{"formula": "AlGaO3(11-20) surface", "sg": "R3c", "case": "film thickness 4.9 Å", "xc": "DFT-PBEsol", "electron affinity (EA) [eV]": 4.78}